Relaxed structures from a DFT study of these cases:
- bulk polar (Pca21) ZrO2; stress-free
- bulk rock-salt TiN; stress-free
- a shorted capacitor of polar (Pca21) ZrO2 (001) between Ti-ended TiN(111) electrodes; 8 cation planes thick, rock-salt TiN strained to fit the film, abrupt single-domain model

They can include metastable forms, forms that only their symmetry keeps from distorting, and reference structures, such as a clean host or a free molecule. Many lattices were held, and may come from another functional. Learned potentials proposed many of the starting structures, and made any amorphous part.

A periodic stack of film and electrode (33 N, 96 O, 40 Ti and 48 Zr atoms), relaxed in r2SCAN+rVV10 with its third lattice vector free:
217
Lattice="5.2694 0 0 0 15.1772 0 -1.4624 -0.2965 30.1086" pbc="T T T"
Zr 5.268 5.067 -0.001
O 0.926 1.561 0.713
O 3.543 6.002 0.729
O 3.579 11.095 0.784
O 0.954 11.607 0.845
O 3.548 0.957 0.923
O 0.904 6.638 0.868
O 1.537 4 1.046
O 4.178 3.574 1.053
O 4.101 8.62 1.064
O 4.095 13.696 1.095
O 1.427 14.134 1.1
O 1.501 9.029 1.19
Zr 0.175 2.542 2.43
Zr 2.814 5.015 2.437
Zr 0.183 7.71 2.492
Zr 2.825 10.067 2.458
Zr 0.178 12.715 2.462
Zr 2.811 15.055 2.493
O 1.925 1.548 3.241
O 4.57 6.021 3.228
O 4.567 0.948 3.31
O 1.931 6.629 3.29
O 4.586 11.073 3.285
O 1.947 11.695 3.287
O 3.833 3.628 3.656
O 1.197 3.939 3.652
O 3.852 8.693 3.71
O 3.863 13.718 3.727
O 1.213 14.061 3.725
O 1.227 9.032 3.756
Zr 2.518 2.596 4.977
Zr -0.114 4.982 4.973
Zr 2.508 7.671 5.031
Zr -0.125 10.041 5.039
Zr 2.511 12.71 5.038
Zr -0.122 15.087 5.037
O 3.389 0.927 5.782
O 0.767 1.583 5.763
O 3.399 5.994 5.757
O 0.758 6.649 5.781
O 3.394 11.05 5.814
O 0.76 11.701 5.805
O 4.112 3.609 6.224
O 1.478 3.972 6.225
O 4.096 8.665 6.291
O 1.464 9.033 6.312
O 4.1 13.716 6.295
O 1.465 14.083 6.29
Zr 0.19 2.61 7.525
Zr 2.826 4.981 7.532
Zr 0.2 7.669 7.572
Zr 2.836 10.021 7.593
Zr 0.192 12.708 7.58
Zr 2.833 15.083 7.561
O 4.591 0.923 8.308
O 1.95 1.583 8.288
O 4.594 5.984 8.283
O 1.946 6.652 8.327
O 1.955 11.703 8.338
O 4.592 11.038 8.352
O 3.876 3.606 8.774
O 1.241 3.97 8.77
O 3.881 13.719 8.846
O 1.249 14.076 8.841
O 3.885 8.658 8.858
O 1.247 9.03 8.871
Zr -0.115 -0.096 10.097
Zr 2.531 2.596 10.051
Zr -0.101 5.001 10.076
Zr 2.488 7.676 10.142
Zr 2.518 12.715 10.116
Zr -0.128 10.003 10.155
O 0.767 1.569 10.826
O 3.378 5.975 10.785
O 3.408 0.921 10.862
O 0.781 6.625 10.944
O 3.402 11.056 10.887
O 0.771 11.692 10.907
O 4.106 3.608 11.311
O 1.471 3.946 11.273
O 4.073 8.658 11.418
O 1.44 9.027 11.444
O 4.118 13.726 11.404
O 1.477 14.074 11.398
Zr 2.854 -0.103 12.638
Zr 0.21 2.619 12.587
Zr 2.811 4.969 12.569
Zr 2.841 10.049 12.686
Zr 0.21 12.713 12.678
Zr 0.186 7.712 12.79
O 1.975 1.591 13.327
O 4.502 5.993 13.278
O 4.549 1 13.517
O 4.606 11.05 13.456
O 1.956 11.747 13.512
O 1.848 6.533 13.603
O 3.954 3.661 13.836
O 1.291 3.967 13.758
O 3.83 8.672 13.94
O 1.336 9.168 13.983
O 3.919 13.726 13.974
O 1.28 14.134 13.962
Zr -0.032 5.161 15.04
Zr 2.637 2.62 15.059
Zr -0.169 -0.087 15.239
Zr -0.185 9.882 15.227
Zr 2.234 7.668 15.297
Zr 2.434 12.801 15.256
O 1.199 1.307 15.953
O 1.362 3.791 16.135
O 3.675 6.291 16.124
O 3.749 11.361 16.102
O 3.857 1.313 16.259
O 1.123 11.416 16.333
O 4.042 3.854 16.363
O 3.691 8.877 16.458
O 3.8 13.935 16.507
O 1.168 13.98 16.522
O 1.141 6.208 16.56
O 1.11 8.879 16.709
Zr -0.33 7.458 17.385
Zr 2.424 0.35 17.532
Zr 0.131 2.636 17.533
Zr 2.57 4.813 17.528
Zr -0.246 12.572 17.511
Zr 2.584 10.269 17.658
N 0.915 4.233 18.841
N 0.881 1.047 18.852
O 3.626 6.004 18.895
N 3.562 11.785 18.885
O 3.572 8.82 18.998
O 0.989 10.349 19.035
O 0.861 7.325 19.102
O 0.872 13.261 19.106
O 3.528 14.72 19.077
Ti 1.838 2.678 20.054
Ti -0.713 4.254 20.144
Ti -0.732 1.09 20.173
Ti 1.744 5.719 20.185
Ti -0.82 10.338 20.232
Ti 1.906 11.806 20.248
Ti 1.732 14.858 20.241
Ti -0.875 7.301 20.299
Ti 1.804 8.764 20.284
Ti -0.909 13.257 20.272
N 2.708 1.163 21.299
N 0.089 2.688 21.275
N 2.717 4.223 21.262
N 0.044 5.744 21.334
N 2.657 7.257 21.374
N 0.042 8.795 21.392
N 2.713 10.295 21.382
N 0.057 11.805 21.402
N 2.659 13.322 21.425
N 0.028 14.82 21.385
Ti 3.541 2.7 22.435
Ti 0.952 1.204 22.512
Ti 0.947 4.197 22.474
Ti 3.561 5.745 22.499
Ti 0.951 7.236 22.534
Ti 3.574 14.836 22.55
Ti 3.561 8.811 22.574
Ti 0.948 10.293 22.553
Ti 3.549 11.77 22.623
Ti 0.927 13.33 22.57
N -0.817 1.173 23.735
N 1.827 2.693 23.711
N -0.819 4.206 23.705
N 1.808 5.722 23.736
N -0.837 7.253 23.762
N 1.801 8.774 23.791
N -0.818 10.296 23.814
N 1.815 11.815 23.814
N -0.818 13.326 23.803
N 1.806 14.846 23.783
Ti 0.05 2.69 24.937
Ti 2.694 4.208 24.934
Ti 2.703 1.182 24.969
Ti 0.038 5.749 24.962
Ti 2.663 7.244 25.003
Ti 0.055 8.763 25.001
Ti 2.708 13.343 25.047
Ti 2.677 10.288 25.064
Ti 0.058 11.813 25.059
Ti 0.062 14.837 25.051
N 3.595 2.698 26.101
N 0.952 4.21 26.107
N 3.54 5.721 26.146
N 0.939 1.192 26.193
N 0.893 7.251 26.187
N 3.544 8.758 26.22
N 0.957 10.3 26.238
N 3.569 14.854 26.216
N 3.603 11.795 26.282
N 0.937 13.346 26.254
Ti 1.874 2.711 27.211
Ti -0.796 4.197 27.193
Ti -0.88 1.236 27.297
Ti 1.77 5.727 27.256
Ti -0.875 7.215 27.303
Ti 1.748 8.747 27.32
Ti -0.769 10.229 27.311
Ti 1.849 11.856 27.303
Ti -0.803 13.342 27.375
Ti 1.853 14.881 27.359
O 0.08 2.77 28.428
O 2.726 4.21 28.435
O -0.005 5.706 28.545
O 2.558 7.19 28.527
O 2.654 1.3 28.59
O -0.044 8.629 28.629
Zr 1.055 7.322 30.046
Zr 3.698 14.846 30.042
Zr 1.171 2.18 30.084
Zr 3.753 9.824 30.081
Zr 1.071 12.379 30.102

A periodic stack of film and electrode (33 N, 96 O, 40 Ti and 48 Zr atoms), relaxed in r2SCAN+rVV10 with its third lattice vector free:
217
Lattice="5.2694 0 0 0 15.1772 0 -1.3092 -3.6693 30.0969" pbc="T T T"
Zr 2.438 7.555 0.011
O 3.438 5.931 0.72
O 3.478 11.072 0.697
O 0.928 1.416 0.835
O 0.795 6.567 0.801
O 0.826 11.629 0.838
O 3.555 1.027 0.871
O 1.487 3.899 1.041
O 4.075 8.608 1.041
O 4.095 13.722 1.072
O 4.136 3.601 1.242
O 1.428 9.028 1.158
O 1.483 13.997 1.222
Zr 2.784 10.093 2.41
Zr 2.792 -0.088 2.462
Zr 0.172 2.52 2.459
Zr 2.776 4.939 2.454
Zr 0.125 7.631 2.46
Zr 0.141 12.728 2.476
O 1.887 6.607 3.241
O 4.528 11.059 3.242
O 4.55 0.926 3.319
O 1.922 1.537 3.311
O 4.497 5.998 3.266
O 1.886 11.671 3.293
O 1.172 3.933 3.683
O 3.79 8.687 3.666
O 1.16 8.991 3.713
O 3.811 13.72 3.713
O 3.805 3.607 3.756
O 1.177 14.062 3.761
Zr -0.159 -0.099 5.046
Zr 2.48 2.588 5.032
Zr -0.173 4.953 5
Zr 2.468 7.653 4.977
Zr -0.164 10.025 4.987
Zr 2.463 12.714 5.028
O 3.356 0.927 5.824
O 0.721 1.567 5.817
O 3.352 5.985 5.785
O 0.716 6.63 5.765
O 3.35 11.042 5.781
O 0.71 11.688 5.795
O 4.065 3.603 6.3
O 1.423 3.96 6.276
O 4.063 8.658 6.251
O 1.429 9.01 6.266
O 4.053 13.711 6.292
O 1.423 14.07 6.312
Zr 0.148 7.649 7.531
Zr 2.78 10.021 7.54
Zr 2.784 -0.096 7.577
Zr 0.153 2.594 7.569
Zr 2.79 4.966 7.552
Zr 0.148 12.707 7.568
O 4.543 0.922 8.348
O 1.908 1.577 8.346
O 4.543 5.98 8.324
O 1.903 6.635 8.316
O 4.536 11.034 8.321
O 1.905 11.693 8.328
O 3.833 3.602 8.845
O 1.201 3.958 8.838
O 3.825 8.656 8.817
O 1.188 9.012 8.815
O 3.83 13.716 8.844
O 1.192 14.072 8.855
Zr -0.17 -0.096 10.118
Zr 2.474 2.601 10.113
Zr -0.165 4.958 10.102
Zr 2.464 7.651 10.086
Zr -0.172 10.014 10.09
Zr 2.459 12.716 10.109
O 3.342 0.924 10.888
O 0.715 1.577 10.886
O 3.347 5.979 10.87
O 0.708 6.633 10.864
O 3.334 11.036 10.863
O 0.698 11.693 10.873
O 1.413 -1.105 11.404
O 4.064 3.604 11.397
O 1.427 3.954 11.395
O 4.048 8.658 11.375
O 1.412 9.013 11.355
O 4.042 13.718 11.383
Zr 0.156 7.647 12.642
Zr 2.77 10.009 12.626
Zr 0.138 12.726 12.644
Zr 2.792 -0.092 12.67
Zr 0.168 2.585 12.659
Zr 2.806 4.967 12.651
O 4.559 0.892 13.417
O 1.922 6.659 13.394
O 4.498 11.052 13.423
O 1.901 1.572 13.478
O 4.537 5.986 13.466
O 1.858 11.67 13.453
O 3.852 -1.497 13.936
O 3.875 3.561 13.948
O 1.242 3.995 13.946
O 3.859 8.645 13.928
O 1.22 9.045 13.899
O 1.223 -1.087 13.955
Zr -0.231 -0.158 15.224
Zr 2.393 2.683 15.248
Zr -0.239 4.876 15.24
Zr 2.413 7.702 15.189
Zr -0.271 10.027 15.192
Zr 2.343 12.705 15.221
O 3.724 1.259 16.043
O 1.099 6.293 16.027
O 1.129 1.232 16.197
O 3.768 6.328 16.179
O 1.026 11.327 16.214
O 3.661 11.386 16.158
O 1.042 8.818 16.342
O 3.661 -1.276 16.394
O 1.097 -1.331 16.514
O 1.081 3.765 16.508
O 3.717 3.797 16.51
O 3.749 8.884 16.482
Zr 2.49 0.072 17.546
Zr -0.183 2.246 17.54
Zr 2.46 5.334 17.531
Zr -0.138 7.497 17.535
Zr 2.309 10.056 17.563
Zr -0.355 12.611 17.563
O 3.469 1.653 18.831
O 0.848 5.934 18.821
O 3.781 10.836 18.859
O 1.145 12 18.897
O 0.889 3.126 19.065
O 3.525 4.458 19.064
Ti -0.795 -0.003 19.995
Ti 1.854 7.623 19.963
Ti 1.837 1.531 20.133
Ti -0.806 6.065 20.114
Ti -0.737 9.156 20.124
Ti 1.888 -1.545 20.15
Ti -0.878 3.079 20.248
Ti 1.752 4.512 20.243
Ti 1.967 10.685 20.238
Ti -0.669 12.12 20.241
N 0.15 -1.486 21.25
N 2.714 6.099 21.235
N 0.127 7.608 21.223
N 2.783 9.109 21.236
N 2.759 0.008 21.253
N 0.073 1.516 21.25
N 2.674 3.03 21.347
N 0.041 4.57 21.343
N 0.174 10.609 21.287
N 2.814 12.193 21.294
Ti 3.669 -1.484 22.423
Ti 0.972 0.016 22.446
Ti 0.964 6.119 22.438
Ti 3.616 7.613 22.406
Ti 1.024 9.09 22.414
Ti 3.596 1.504 22.476
Ti 0.98 3.035 22.516
Ti 3.608 4.573 22.491
Ti 3.674 10.644 22.502
Ti 1.055 12.162 22.503
N 1.897 -1.49 23.693
N -0.754 0.019 23.689
N 1.849 1.53 23.711
N -0.802 3.035 23.719
N 1.844 4.568 23.694
N -0.784 6.098 23.679
N 1.867 7.607 23.658
N -0.75 9.109 23.674
N 1.896 10.635 23.687
N -0.735 12.167 23.698
Ti 0.114 -1.49 24.94
Ti 2.766 0.034 24.888
Ti 0.094 4.573 24.927
Ti 2.72 6.088 24.898
Ti 0.111 7.618 24.912
Ti 2.746 9.15 24.905
Ti 0.145 10.618 24.896
Ti 2.777 -3.028 24.956
Ti 0.112 1.54 24.958
Ti 2.713 3.037 24.98
N 1.034 -3.013 26.089
N 3.666 -1.512 26.091
N 0.998 0.02 26.118
N 3.601 4.564 26.132
N 0.997 6.099 26.056
N 3.616 7.616 26.088
N 0.973 9.132 26.113
N 3.629 10.633 26.108
N 3.602 1.53 26.168
N 0.973 3.059 26.161
Ti -0.675 -3.089 27.225
Ti 1.968 -1.438 27.209
Ti 1.792 4.648 27.221
Ti -0.702 6.044 27.188
Ti 1.859 7.586 27.187
Ti -0.836 -0.01 27.277
Ti 1.8 1.476 27.318
Ti -0.714 3.098 27.285
Ti -0.806 9.167 27.264
Ti 1.786 10.637 27.282
O 2.842 -3.042 28.4
O 0.207 -1.506 28.37
O 2.788 6.15 28.352
O 0.041 1.52 28.499
N 0.049 4.682 28.496
O 0.118 7.626 28.455
O 2.652 9.116 28.459
N 2.701 -0.034 28.584
N 0.08 10.589 28.584
Zr 1.087 9.006 29.925
Zr 3.774 1.28 29.986
Zr 1.358 -1.101 30.068
Zr 3.913 6.365 30.057
Zr 3.928 11.408 30.063
